First-principles data

Crystal	Symmetry	Functional	Computed band gap [eV]
LiAlC	F-43m	HSE06	1.54